Q: What does PBEsol + Landauer transport give for interstitial O at the asymmetric 53° grain boundary (12 -10 -2 3)/(-4 -6 10 13) in hcp Ru (site ranked 83 of 161 from the most stable by a learned potential, 0.77 solute atoms per nm²) (remark: the same calculation in r2SCAN missed its lab check on pure metals' clean boundaries)?
A: The additional specific resistance due to the solute is 0.034 fΩ m², the specific resistance is 0.822 fΩ m², the mean electron reflection probability for incidence from the (12 -10 -2 3) grain is 52.9 %, the mean electron reflection probability for incidence from the (-4 -6 10 13) grain is 60.0 % and the Landauer G/A is 0.6871 ×10¹⁵ S/m².

Task: estimate the r²SCAN + Landauer transport result for P substituting for Ni at the (110) twin boundary in MnP-type NiSi (1.47 solute atoms per nm²) (remark: this method missed its lab check on pure metals' clean boundaries; may not be converged).
Answer: additional specific resistance due to the solute 0.49 fΩ m², specific resistance 1.66 fΩ m², average reflection probability R 50.2 % and Landauer G/A 0.3016 ×10¹⁵ S/m²

Task: estimate the LAK + Landauer transport result for Zn at the Σ3 (111)[1-10] symmetric tilt grain boundary in bcc Mo (substituting for Mo, 1.45 solute atoms per nm²) (remark: the same calculation in r2SCAN missed its lab check on pure metals' clean boundaries; may not be converged).
Answer: additional specific resistance due to the solute 0.054 fΩ m², specific resistance 0.861 fΩ m², average reflection probability R 50.0 % and Landauer G/A 0.5806 ×10¹⁵ S/m²

Task: estimate the PBEsol + Landauer transport result for O impurity at the fcc Cu Σ9 (221)[1-10] symmetric tilt GB (interstitial, 5.21 solute atoms per nm²) (remark: the same calculation in r2SCAN missed its lab check on pure metals' clean boundaries).
Answer: additional specific resistance due to the solute 0.544 fΩ m², specific resistance 0.790 fΩ m², average reflection probability R 47.4 % and Landauer G/A 0.6001 ×10¹⁵ S/m²

Q: What does LAK + Landauer transport give for Sc at the Σ11 (113)[1-10] symmetric tilt grain boundary in fcc Rh (substituting for Rh, 1.19 solute atoms per nm²) (remark: the same calculation in r2SCAN missed its lab check on pure metals' clean boundaries; may not be converged)?
A: The additional specific resistance due to the solute is 0.066 fΩ m², the specific resistance is 0.252 fΩ m², the average reflection probability R is 37.5 % and the Landauer G/A is 1.486 ×10¹⁵ S/m².

Task: estimate the PBEsol+SOC + Landauer transport result for P at the Σ3(112)[1-10] symmetric tilt GB in fcc Ir (interstitial, 1.38 solute atoms per nm²) (remark: the same calculation in r2SCAN missed its lab check on pure metals' clean boundaries; may not be converged).
Answer: additional specific resistance due to the solute -0.056 fΩ m², specific resistance 0.546 fΩ m², average reflection probability R 50.9 % and Landauer G/A 0.9327 ×10¹⁵ S/m²

Task: estimate the PBEsol + Landauer transport result for S substituting for Si at the Σ9 (221)[1-10] symmetric tilt grain boundary in fluorite CoSi2 (0.79 solute atoms per nm²) (remark: the same calculation in r2SCAN missed its lab check on pure metals' clean boundaries; may not be converged).
Answer: additional specific resistance due to the solute -0.070 fΩ m², specific resistance 1.82 fΩ m², average reflection probability R 59.9 % and Landauer G/A 0.3289 ×10¹⁵ S/m²

Task: estimate the r²SCAN + Landauer transport result for substitutional P on Ni sites at the Σ3 (112)[1-10] STGB in CsCl-structured NiAl (1.24 solute atoms per nm²) (remark: this method missed its lab check on pure metals' clean boundaries; may not be converged).
Answer: additional specific resistance due to the solute 0.186 fΩ m², specific resistance 0.477 fΩ m², average reflection probability R 33.3 % and Landauer G/A 0.6983 ×10¹⁵ S/m²

Task: estimate the r²SCAN + Landauer transport result for Co at the grain boundary of a Σ7 (321)[-111] symmetric tilt bicrystal of bcc W (substituting for W, 1.06 solute atoms per nm²) (remark: this method missed its lab check on pure metals' clean boundaries; what a magnetic solute adds depends strongly on the functional; the functionals differ on the solute's moment; may not be converged).
Answer: additional specific resistance due to the solute 0.060 fΩ m², specific resistance 1.24 fΩ m², average reflection probability R 50.7 % and Landauer G/A 0.4099 ×10¹⁵ S/m²

Q: What does LAK + Landauer transport give for S at the asymmetric 60° grain boundary (-9 3 4)/(-5 -1 20) in C11b MoSi2 (lowest arrangement found, 3.32 solute atoms per nm²) (remark: the same calculation in r2SCAN missed its lab check on pure metals' clean boundaries; the solute changed the boundary's structure; a lower structure may exist; sensitive to the cell, as the crystal has few channels; may not be converged)?
A: The additional specific resistance due to the solute is 28.5 fΩ m², the specific resistance is 54.6 fΩ m², the average reflection probability R for electrons incident from the (-9 3 4) grain is 85.1 %, the average reflection probability R for electrons incident from the (-5 -1 20) grain is 87.0 % and the Landauer G/A is 0.01575 ×10¹⁵ S/m².

Q: What does r²SCAN + Landauer transport give for substitutional Co on Ru sites at the Σ3 (111)[1-10] STGB in CsCl-structured RuAl (6.49 solute atoms per nm²) (remark: this method missed its lab check on pure metals' clean boundaries; the functionals differ widely on the added resistance; what a magnetic solute adds depends strongly on the functional; the functionals differ on the solute's moment; may not be converged)?
A: The additional specific resistance due to the solute is 0.12 fΩ m², the specific resistance is 1.62 fΩ m², the average reflection probability R is 69.3 % and the Landauer G/A is 0.4265 ×10¹⁵ S/m².

Task: estimate the LAK + Landauer transport result for Mo substituting for Al at the Σ5 (210)[001] symmetric tilt grain boundary in L12 Al3Sc (2.68 solute atoms per nm²) (remark: the same calculation in r2SCAN missed its lab check on pure metals' clean boundaries; may not be converged).
Answer: additional specific resistance due to the solute 1.24 fΩ m², specific resistance 2.80 fΩ m², average reflection probability R 61.7 % and Landauer G/A 0.2203 ×10¹⁵ S/m²

Task: estimate the LAK + Landauer transport result for the θ-CuAl2 (101)[010] STGB with interstitial C (1.08 solute atoms per nm²) (remark: the same calculation in r2SCAN missed its lab check on pure metals' clean boundaries; a lower structure of the clean boundary exists).
Answer: additional specific resistance due to the solute 0.060 fΩ m², specific resistance 0.738 fΩ m², average reflection probability R 41.4 % and Landauer G/A 0.5608 ×10¹⁵ S/m²